Simulation summary

| Crystal | Case | Functional | Remark | Result |
|---|---|---|---|---|
| perovskite-phase BaTiO$_{3}$ with 1 scandium and 1 niobium co-substituted for titanium in every 8 formula units | most stable configuration found, cell and ions fully relaxed, Cm symmetry | DFT-PBEsol | not checked against measurements | lowest zone-center optical phonon (40-atom cell, no LO-TO splitting) 93 cm-1; highest zone-center optical phonon (40-atom cell, no LO-TO splitting) 794 cm-1 |
| perovskite LaLuO3 | (111) film at 0% biaxial strain, space group Pnma | DFT-PBEsol | not checked against measurements | lowest zone-center optical phonon (20-atom cell, no LO-TO splitting) 76 cm-1; highest zone-center optical phonon (20-atom cell, no LO-TO splitting) 648 cm-1 |
| rutile TiO$_{2}$ supercell (16 formula units) containing 1 interstitial H plus 1 B substituting for Ti | most stable of the configurations tested, unstressed, P1 space group | DFT-PBEsol | not checked against measurements; the rutile cell can't hold a distortion that may lower it | lowest zone-center optical phonon (49-atom cell, no LO-TO splitting) 64 cm-1; highest zone-center optical phonon (49-atom cell, no LO-TO splitting) 3158 cm-1 |
| Ruddlesden-Popper Sr$_{5}$Ti$_{4}$O$_{13}$ supercell (2 f.u.) in which Sn replaces 2 of the Ti atoms | lowest arrangement found, stress-free, space group Cc | DFT-PBEsol | not checked against measurements | lowest zone-center optical phonon (44-atom cell, no LO-TO splitting) 44 cm-1; highest zone-center optical phonon (44-atom cell, no LO-TO splitting) 801 cm-1 |
| periodic (001) heterostructure of alternating SrTiO$_{3}$ and SrHfO$_{3}$ perovskite layers | 2 and 2 cation planes in turn, stress-free, space group Pmc21 | DFT-PBEsol | not checked against measurements | lowest zone-center optical phonon (80-atom cell, no LO-TO splitting) 64 cm-1; highest zone-center optical phonon (80-atom cell, no LO-TO splitting) 829 cm-1 |
| perovskite SrZrO3 with 1 Ga for Zr and 1 Ta for Zr in 8 formula units | lowest arrangement found, stress-free, space group P-1 | DFT-PBEsol | not checked against measurements | lowest zone-center optical phonon (40-atom cell, no LO-TO splitting) 67 cm-1; highest zone-center optical phonon (40-atom cell, no LO-TO splitting) 812 cm-1 |
| perovskite-type KTaO$_{3}$ in which sodium replaces 1 of the potassium atoms in 8 formula units | stress-free, space group Pm-3m | DFT-PBEsol | not checked against measurements | lowest zone-center optical phonon (40-atom cell, no LO-TO splitting) 52 cm-1; highest zone-center optical phonon (40-atom cell, no LO-TO splitting) 927 cm-1 |
| perovskite-phase SrZrO$_{3}$ with 1 zinc and 2 tantalum co-substituted for zirconium in every 8 formula units | energetically most favorable arrangement found, stress-free cell (P$\bar{1}$) | DFT-PBEsol | not checked against measurements | lowest zone-center optical phonon (40-atom cell, no LO-TO splitting) 63 cm-1; highest zone-center optical phonon (40-atom cell, no LO-TO splitting) 809 cm-1 |
| perovskite (BaZrO$_{3}$)_8 containing 1 Zr-site Ga and 1 O-site F | most stable of the configurations tested, unstressed, P1 space group | DFT-PBEsol | not checked against measurements; its symmetry isn't settled | lowest zone-center optical phonon (40-atom cell, no LO-TO splitting) 15 cm-1; highest zone-center optical phonon (40-atom cell, no LO-TO splitting) 798 cm-1 |
| perovskite-type BaTiO$_{3}$ containing 1 K on Ba sites and 1 Ta on Ti sites per 8 formula units | single stress-free SQS cell, Cm | DFT-PBEsol | not checked against measurements | lowest zone-center optical phonon (40-atom cell, no LO-TO splitting) 96 cm-1; highest zone-center optical phonon (40-atom cell, no LO-TO splitting) 811 cm-1 |
| rock-salt MgO with 2 Ga in place of Mg and 1 vacant Mg site in a 16 f.u. cell | energetically most favorable arrangement found, stress-free cell (I4/mmm) | DFT-PBEsol | not checked against measurements | lowest zone-center optical phonon (31-atom cell, no LO-TO splitting) 150 cm-1; highest zone-center optical phonon (31-atom cell, no LO-TO splitting) 601 cm-1 |
| perovskite SrTiO3 with 6 Nd for Sr and 6 Al for Ti in 8 formula units | one quasi-random cell, stress-free, space group Amm2 | DFT-PBEsol | not checked against measurements | lowest zone-center optical phonon (40-atom cell, no LO-TO splitting) 21 cm-1; highest zone-center optical phonon (40-atom cell, no LO-TO splitting) 803 cm-1 |
| cell of 16 BaO formula units in the NaCl structure with 2 Mg substituting for Ba | single stress-free SQS cell, Cm | DFT-PBEsol | not checked against measurements | lowest zone-center optical phonon (32-atom cell, no LO-TO splitting) 43 cm-1; highest zone-center optical phonon (32-atom cell, no LO-TO splitting) 526 cm-1 |
| (Sb, N) co-doped anatase TiO$_{2}$ (1 Sb_Ti + 1 N_O in 16 f.u.) | min-energy config. found, stress = 0, SG Pm | DFT-PBEsol | not checked against measurements | lowest zone-center optical phonon (48-atom cell, no LO-TO splitting) 67 cm-1; highest zone-center optical phonon (48-atom cell, no LO-TO splitting) 903 cm-1 |
| rutile TiO$_{2}$ supercell (16 formula units) containing 1 interstitial Li plus 1 La substituting for Ti | most stable of the configurations tested, unstressed, P1 space group | DFT-PBEsol | not checked against measurements; the rutile cell is partly reconstructed; the rutile cell can't hold a distortion that may lower it | lowest zone-center optical phonon (49-atom cell, no LO-TO splitting) 24 cm-1; highest zone-center optical phonon (49-atom cell, no LO-TO splitting) 808 cm-1 |
| rock-salt CaO with 1 Mg for Ca in 16 formula units | stress-free, space group Im-3m | DFT-PBEsol | not checked against measurements | lowest zone-center optical phonon (32-atom cell, no LO-TO splitting) 153 cm-1; highest zone-center optical phonon (32-atom cell, no LO-TO splitting) 484 cm-1 |